Simulation summary

formula	case	method	remark	ΔEf + ΔEm for diffusive transport along [010], stoichiometric crystal at 300 °C [eV]	total activation energy of diffusion (E_form + E_mig), direction perpendicular to [010], stoichiometric crystal at 300 °C [eV]
Si vacancy on the Si-terminated (101) surface of C11b WSi₂	unreconstructed surface, lowest-energy termination	r2SCAN meta-GGA	this method missed its lab check on pure metals' adatoms; this ideal face wouldn't be stable in equilibrium; may not be converged with the cell's size	3.26	3.64